First-principles data

## CsKNiCl5 (Imm2)
r2SCAN+rVV10 results
mean electron effective mass: 2.47 m_e

## Hf2Ni2Ga, (101) film, about 12 Å thick (on the ordered crystal's own axes), with Co for the outermost Ni
r2SCAN results
density of states within about 0.2 eV of the Fermi level: 0.714 states/eV per atom

## As3Ca2Zn2 (P-1)
PBEsol results
calculated gap between filled and empty levels: 0.162 eV

## Ti3Pt (Pm-3n), In substituting for Ti, 1 in 24
PBEsol results
density of states within about 0.4 eV of the Fermi level: 1.144 states/eV per atom

## O5PV, nanosheet
r2SCAN+D3(BJ) results
ionization energy: 8.0 eV

## (010) O6PbSnSr2 surface (P2_1/c), 11.8 Å thin film
PBEsol results
surface energy: 1.1 J/m2

## Cd8S2Se5Te (Cm)
PBEsol results
calculated widest gap near the Fermi level: 0.228 eV
calculated gap between filled and empty levels: 0.228 eV

## Al4CuNi3 (Pmmm), neutral antisite Ni on the Cu sublattice (Ni_Cu), 32 atoms per supercell
r2SCAN results
density of states within about 0.4 eV of the Fermi level: 0.349 states/eV per atom

## Ta2O5 (Pmmn), C substituting for O (site 3 of 3), 5% C
PBEsol results
remark: doubtful
calculated widest gap near the Fermi level: 0.419 eV
experimental value: undoped Ta2O5 (phase not stated): band gap = 3.9 eV

## (11-20) Ag2Au3In surface (P-6m2), 4.4 Å thin film
HSE06 results
remark: doubtful
density of states within about 0.2 eV of the Fermi level: 0.303 states/eV per atom

## As3Be4Na (P4/mmm), neutral As monovacancy (V_As) (4-fold site), 64-atom supercell, elemental reference states
HSE06 results
remark: doubtful: it includes the strain energy of another functional's geometry
formation energy: 3.3 eV

## Rb2K2LiAgAs2 (P-1)
HSE06 results
calculated band gap: 1.7 eV

## VTa2NbC4 (I-4m2)
LDA results
density of states within about 0.4 eV of the Fermi level: 0.453 states/eV per atom

## S5Se3Ta4 (Cm)
SCAN+rVV10 results
formation energy: -1.0 eV/atom

## (100) F4Pd surface (Fdd2), 13.8 Å thin film
PBEsol results
mean distance to the nearest neighbour: 1.886 Å
distance between the film's outermost nuclei: 13.59 Å
shortest distance between two atoms: 1.842 Å

## BiSSc2 (C2/m)
r2SCAN results
volume: 22 Å³/atom